- HgNiF₃ (Pm3̄m): PBE calculated electronic band gap 0.00 eV
- kesterite SnZnCu₂O₄: PBEsol calculated electronic band gap 0.00 eV
- V₂GdGe₂ (I4/mmm): r2SCAN calculated electronic band gap 0.00 eV
- SnGeO₂, 2D slab, +2.4% uniaxial strain along the shortest lattice vector: PBEsol calculated electronic band gap 2.84 eV
- LiBiO₃ (lithium bismuthate) (R3̄), using the LiNbO₃ cell parameters: HSE06@PBE calculated electronic band gap 2.83 eV; vs measured: unstrained LiBiO3 (Pccn): optical gap = 1.63 eV (diffuse reflectance)
- NbW2CN2 (P-6m2), +2.4% uniaxial strain along [0001], other dimensions held: LDA calculated electronic band gap 0.00 eV
- Cd₂SSe (P3m1): r2SCAN calculated electronic band gap 1.16 eV
- CrMnP2 (P-3m1), on the lattice of CrMnAs2: PBE calculated electronic band gap 0.00 eV
- TaMoAs2I2 (Cm), +2% uniaxial strain along [010]: vdW-DF-cx calculated electronic band gap 0.00 eV
- Zn₃PBi (Pmm2), +2.4% biaxial (001) strain at constant perpendicular cell length: PBEsol calculated electronic band gap 0.00 eV
- TeSe (P4/mmm), uniaxial [110] strain of -2.25%, laterally clamped: LAK calculated electronic band gap 0.00 eV; vs measured: unstrained Se0.5Te0.5 (alloy, P3121): optical gap = 0.75 eV (approximate, nominal composition, optical absorption)
- CsNaF2 (R-3m), +1.5% biaxial strain in the (0001) plane, other dimensions held: r2SCAN calculated electronic band gap 6.11 eV
- TiSi₃O₈ (Immm): PBEsol calculated electronic band gap 1.71 eV
- HfSSe (C2/m), +1.2% shear deformation between [010] and [100]: rev-vdW-DF2 calculated electronic band gap 0.51 eV
- MoOS (Cmmm): PBE calculated electronic band gap 0.00 eV
- PbSiC₂ (R3m): PBE0@PBE calculated electronic band gap 1.96 eV